rev-vdW-DF2 predicts that the band of the antisymmetric Zr-O stretch of OH bonded to two Zr (2 modes per cell) at the reacting site after the step O-H* + HfCl4 → O-HfCl3* + HCl on hydroxylated monoclinic ZrO2(001), with 7.5 bridging OH per nm² (1.1 nm² cell) (remark: the product may have lower forms) has a mean bond distance of the stretching bonds of 2.120 Å.

rev-vdW-DF2 predicts that the band of the N-C stretch of CH2 bonded to C and N (mixed with the C-C stretch of CH3 bonded to C; rock of CH3 bonded to C; 2 modes per cell) at the reacting site after the step O-H* + Hf(NEtMe)4 → O-Hf(NEtMe)3* + HNEtMe on Ge(100)-(2×1), with one OH and one H on each dimer, and every OH on the same side of the row (1.3 nm² cell) (remark: the product may have lower forms) has a mean bond distance of the stretching bonds of 1.463 Å.